First-principles data

| Crystal | Space group | Case | Functional | Remark | Result |
|---|---|---|---|---|---|
| triclinic Ge4SeS3 | #2 | Co atom occupying a Ge lattice site | the study of a defect in HSE06 (with r²SCAN+rVV10's lattice and size correction) | - | HSE06 defect acceptor level above the VBM 0.95 eV; deepest defect transition level measured from the nearer of the VBM and CBM (HSE06) 0.69 eV |
| ScSb3Te6 | R-3m | Sn on Sb's site | the study of a defect in HSE06 (with r²SCAN+rVV10's lattice and size correction) | - | HSE06 defect acceptor level above the VBM 0.25 eV; deepest defect transition level measured from the nearer of the VBM and CBM (HSE06) 0.25 eV |
| monoclinic ScSbS3 | #11 | missing S atom | the study of a defect in HSE06 (with r²SCAN+rVV10's lattice and size correction) | - | HSE06 defect acceptor level above the VBM 1.05 eV; distance of the deepest anion-vacancy transition level from the closest band edge in HSE06 0.37 eV; E_C − E_D (HSE06) 0.92 eV |
| BaSrTi2O6 | I4mm | Ba on Ti's site | the study of a defect in HSE06 (with r²SCAN's lattice and size correction) | - | HSE06 defect acceptor level above the VBM 1.47 eV; deepest defect transition level measured from the nearer of the VBM and CBM (HSE06) 1.47 eV |
| orthorhombic La3SbO7 | #63 | Zr atom occupying a La lattice site | the study of a defect in HSE06 (with r²SCAN's lattice and size correction) | - | HSE06 defect acceptor level above the VBM 3.78 eV; deepest defect transition level measured from the nearer of the VBM and CBM (HSE06) 0.93 eV; zirconium donor binding energy below the conduction band edge with the HSE06 hybrid functional 0.93 eV |
| FeSi-type ruthenium monosilicide | - | He atom occupying a Ru lattice site | a hydrogen-like model (on r²SCAN's band mass) | a hydrogen-like estimate | HSE06 defect acceptor level above the VBM 0.01 eV; deepest defect transition level measured from the nearer of the VBM and CBM (HSE06) 0.04 eV |
| monoclinic Bi4Sb2S9 | #15 | Cl atom occupying a S lattice site | the study of a defect in HSE06 (with r²SCAN+rVV10's lattice and size correction) | - | HSE06 defect acceptor level above the VBM 1.60 eV; deepest defect transition level measured from the nearer of the VBM and CBM (HSE06) 0.39 eV; chlorine donor binding energy below the conduction band edge with the HSE06 hybrid functional 0.39 eV |
| monoclinic Cu2SiS3 | - | Co atom occupying a Si lattice site | the study of a defect in HSE06 (with r²SCAN's lattice and size correction) | - | HSE06 defect acceptor level above the VBM 0.52 eV; deepest defect transition level measured from the nearer of the VBM and CBM (HSE06) 1.00 eV |
| NbS3-I | P-1 | interstitial S | the study of a defect in HSE06 (with r²SCAN+rVV10's lattice and size correction) | - | HSE06 defect acceptor level above the VBM 0.74 eV; deepest defect transition level measured from the nearer of the VBM and CBM (HSE06) 0.39 eV |
| orthorhombic silver indium sulfide | - | Fe atom occupying an In lattice site | the study of a defect in HSE06 (with r²SCAN's lattice and size correction) | - | HSE06 defect acceptor level above the VBM 1.09 eV; deepest defect transition level measured from the nearer of the VBM and CBM (HSE06) 0.57 eV |
| MgO2 | Pa-3 | Li on Mg's site | the study of a defect in HSE06 (with r²SCAN's lattice and size correction) | - | HSE06 defect acceptor level above the VBM 1.12 eV; deepest defect transition level measured from the nearer of the VBM and CBM (HSE06) 1.12 eV |
| zinc-blende GeSi | - | Ta atom occupying a Si lattice site | the study of a defect in HSE06 (with r²SCAN's lattice and size correction) | - | HSE06 defect acceptor level above the VBM 0.80 eV; deepest defect transition level measured from the nearer of the VBM and CBM (HSE06) 0.46 eV; tantalum donor binding energy below the conduction band edge with the HSE06 hybrid functional 0.64 eV |
| monoclinic Ba2CrO5 | #12 | vanadium atom occupying a Cr lattice site | the study of a defect in HSE06 (with r²SCAN's lattice and size correction) | - | HSE06 defect acceptor level above the VBM 1.06 eV; deepest defect transition level measured from the nearer of the VBM and CBM (HSE06) 1.06 eV |
| monoclinic Sr2(CN2)Cl2 | #12 | O atom occupying a N lattice site | the study of a defect in HSE06 (with r²SCAN+rVV10's lattice and size correction) | - | HSE06 defect acceptor level above the VBM 3.78 eV; deepest defect transition level measured from the nearer of the VBM and CBM (HSE06) 1.79 eV; dopant donor ionisation energy from the conduction-band edge calculated with HSE06 1.79 eV |
| orthorhombic vanadium(V) oxide (V2O5) | #62 | Se atom occupying a vanadium lattice site | the study of a defect in HSE06 (with r²SCAN+rVV10's lattice and size correction) | - | HSE06 defect acceptor level above the VBM 2.62 eV; deepest defect transition level measured from the nearer of the VBM and CBM (HSE06) 1.07 eV |
| SrIF | P4/nmm | La on Sr's site | the study of a defect in HSE06 (with r²SCAN+rVV10's lattice and size correction) | - | HSE06 defect acceptor level above the VBM 5.31 eV; deepest defect transition level measured from the nearer of the VBM and CBM (HSE06) 1.10 eV; dopant donor ionisation energy from the conduction-band edge calculated with HSE06 1.10 eV |
| cubic Ga7AlSb8 | #216 | Ti atom occupying a Ga lattice site | the study of a defect in HSE06 (with r²SCAN+rVV10's lattice and size correction) | - | HSE06 defect acceptor level above the VBM 0.62 eV; deepest defect transition level measured from the nearer of the VBM and CBM (HSE06) 0.31 eV |
| ferroelectric orthorhombic hafnia | - | Nb atom occupying a Hf lattice site | the study of a defect in HSE06 (with r²SCAN's lattice and size correction) | - | HSE06 defect acceptor level above the VBM 4.20 eV; deepest defect transition level measured from the nearer of the VBM and CBM (HSE06) 2.49 eV; dopant donor ionisation energy from the conduction-band edge calculated with HSE06 2.49 eV |